{"formula": "Sn3GeTe2S2Se4", "case": "two-dimensional crystal", "xc": "r²SCAN", "remark": "doubtful: it includes the strain energy of another functional's geometry", "energy of mixing from Sn3GeS4Se4 and Sn3GeTe4Se4 as such sheets [meV/atom]": 5.628}
{"formula": "orthorhombic TiV2TaSi4", "sg": "Pmm2", "xc": "PET-MAD-S 1.6 (machine-learned potential)", "remark": "doubtful: it relaxed to a cell whose proportions differ from the given one's by over 8%", "volume [Å³/atom]": 14.0}
{"formula": "monoclinic Ge2BiSbTeSe4", "sg": "Cm", "xc": "r²SCAN", "remark": "doubtful: it includes the strain energy of another functional's geometry", "energy of mixing from Ge2BiSbTe5 and Ge2BiSbSe5 in the Cm structure [meV/atom]": 0.010}
{"formula": "orthorhombic RhCo2 (0 1 0) surface", "sg": "Immm", "case": "7.2 Å film", "xc": "PBEsol", "magnetic moment [μB/atom]": 1.53}
{"formula": "monoclinic HfZrSi2", "sg": "P2_1/m", "xc": "r²SCAN", "calculated band gap [eV]": 0.00}
{"formula": "monoclinic In4Te2SeS", "sg": "Pm", "xc": "PET-OMat-S+D3(BJ) (machine-learned potential)", "volume [Å³/atom]": 31.5}
{"formula": "trigonal TiSTe", "sg": "P3m1", "case": "neutral tellurium on the sulfur site (Te_S), 27-atom cell", "xc": "PBE+D3(BJ)", "mean outward shift of the defect site's first shell of neighbours [Å]": 0.085, "largest shift of a host atom [Å]": 0.096}
{"formula": "monoclinic PdP2 (1 0 0) surface", "sg": "C2/c", "case": "8.8 Å film", "xc": "PBE", "surface energy [J/m2]": 0.93}
{"formula": "trigonal CeAgZnAs2", "sg": "P3m1", "case": "neutral missing cerium atom (V_Ce), 30-atom cell, from the pure elements", "xc": "PET-OMat-S (machine-learned potential)", "formation energy [eV]": 2.82}
{"formula": "tetragonal Hf4CN2", "sg": "I4/mmm", "case": "nitrogen-site oxygen (O_N), 1 in 10", "xc": "r²SCAN", "substitution energy [eV]": -1.49}
{"formula": "monoclinic WMoSe3Te", "sg": "C2/m", "case": "two-dimensional crystal, 1 layer", "xc": "HSE06", "calculated band gap [eV]": 1.77}
{"formula": "cubic RuAg2 (1 1 1) surface", "sg": "Fm-3m", "case": "7.2 Å film", "xc": "PBE", "work function [eV]": 4.74}